PdNiO2 (space group R-3m), -0.5% biaxial strain in the (0001) plane; MACE-MPA-0 (machine-learned potential); E_strain 0.293 meV atom⁻¹; average in-plane stress (σ_xx + σ_yy)/2 (tensile > 0) -0.805 GPa
antifluorite lithium telluride, -0.5% biaxial strain in the (001) plane; DFT-PBEsol; E_strain 0.186 meV atom⁻¹; average in-plane stress (σ_xx + σ_yy)/2 (tensile > 0) -0.269 GPa
ordered In0.75Ga0.25P0.5Sb0.5 (space group C2), +3% biaxial strain in the (100) plane, other dimensions held; DFT-r2SCAN; E_strain 19.17 meV atom⁻¹; average in-plane stress (σ_xx + σ_yy)/2 (tensile > 0) 3.357 GPa
Cs2NaInI4 (space group P2/m), +1% biaxial strain in the (001) plane; MACE-MPA-0 (machine-learned potential); E_strain 0.453 meV atom⁻¹; average in-plane stress (σ_xx + σ_yy)/2 (tensile > 0) 0.144 GPa
half-Heusler NbRhSn, -0.75% uniaxial strain along [111]; OFR2; E_strain 0.726 meV atom⁻¹; axial stress under uniaxial loading (tensile positive) -1.456 GPa
wurtzite zinc telluride (space group P6_3mc), +4.5% uniaxial strain along [0001]; DFT-r2SCAN; E_strain 15.02 meV atom⁻¹; axial stress under uniaxial loading (tensile positive) 3.783 GPa
Na2GeBr2Cl2 (space group Cmmm), +1% uniaxial strain along [010]; DFT-r2SCAN; E_strain 0.282 meV atom⁻¹; axial stress under uniaxial loading (tensile positive) 0.332 GPa
Ba2BeN2 (space group I4/mmm), -0.75% uniaxial strain along [100]; DFT-r2SCAN; E_strain 0.315 meV atom⁻¹; axial stress under uniaxial loading (tensile positive) -0.658 GPa
BaCu2GeSe4 (space group I222), -1.5% biaxial strain in the (001) plane; rev-vdW-DF2; E_strain 2.484 meV atom⁻¹; average in-plane stress (σ_xx + σ_yy)/2 (tensile > 0) -0.974 GPa
BN (space group Fmm2), +5.4% shear strain between [001] and [010]; DFT (LDA); E_strain -0.296 meV atom⁻¹; τ -0.196 GPa
C40 vanadium disilicide, -2.4% uniaxial strain along [11-20]; CHGNet 0.3.0 (machine-learned potential); E_strain 2.032 meV atom⁻¹; axial stress under uniaxial loading (tensile positive) -2.513 GPa
BaMg2O3 (space group Immm), +1.6% biaxial strain in the (100) plane, other dimensions held; DFT-PBEsol; E_strain 4.908 meV atom⁻¹; average in-plane stress (σ_xx + σ_yy)/2 (tensile > 0) 3.947 GPa
ordered Mg0.6Zn0.4Se (space group I-4m2), +3% uniaxial strain along [110]; MACE-MPA-0 (machine-learned potential); E_strain 2.504 meV atom⁻¹; axial stress under uniaxial loading (tensile positive) 1.097 GPa
BSi2As (space group I-42d), +0.5% biaxial strain in the (100) plane; DFT-r2SCAN; E_strain 0.592 meV atom⁻¹; average in-plane stress (σ_xx + σ_yy)/2 (tensile > 0) 1.162 GPa
Ga3AlPN3 (space group Pm), -0.8% uniaxial strain along [100]; DFT-PBEsol; E_strain 0.718 meV atom⁻¹; axial stress under uniaxial loading (tensile positive) -2.197 GPa
tau-MnAl (space group P4/mmm), -1% uniaxial strain along [100]; HISS (remark: doubtful); E_strain 0.934 meV atom⁻¹; axial stress under uniaxial loading (tensile positive) -1.548 GPa
BeHg4Se5 (space group I-4), -2% biaxial strain in the (001) plane; DFT-PBEsol; E_strain 3.446 meV atom⁻¹; average in-plane stress (σ_xx + σ_yy)/2 (tensile > 0) -1.078 GPa
tetragonal silver indium diselenide, +1% biaxial strain in the (110) plane; DFT-r2SCAN; E_strain 1.247 meV atom⁻¹; average in-plane stress (σ_xx + σ_yy)/2 (tensile > 0) 0.709 GPa
BaSr2ZnSi2O8 (space group P-3m1), -0.75% biaxial strain in the (11-20) plane; DFT-r2SCAN; E_strain 1.088 meV atom⁻¹; average in-plane stress (σ_xx + σ_yy)/2 (tensile > 0) -1.792 GPa
MgCd2S3 (space group P3m1), +2.4% biaxial strain in the (0001) plane; PET-OMAD-S (machine-learned potential); E_strain 7.928 meV atom⁻¹; average in-plane stress (σ_xx + σ_yy)/2 (tensile > 0) 2.202 GPa
HgZnTe2 (space group P-4m2), +3% biaxial strain in the (001) plane; DFT-PBEsol; E_strain 8.166 meV atom⁻¹; average in-plane stress (σ_xx + σ_yy)/2 (tensile > 0) 1.386 GPa
AlB2N3 (space group P6_3mc), -1.5% biaxial strain in the (0001) plane, other dimensions held; DFT-PBEsol; E_strain 7.986 meV atom⁻¹; average in-plane stress (σ_xx + σ_yy)/2 (tensile > 0) -11.52 GPa
ordered Ga0.25Al0.75As0.5P0.25Sb0.25 (space group Pm), +1% biaxial strain in the (001) plane; GFN1-xTB (tight binding); E_strain 1.814 meV atom⁻¹; average in-plane stress (σ_xx + σ_yy)/2 (tensile > 0) 1.214 GPa
ordered Mg0.25Hg0.75S (space group P3m1), +4.5% shear strain between [1-100] and [0001]; r2SCAN+D3(BJ); E_strain 1.993 meV atom⁻¹; τ 0.573 GPa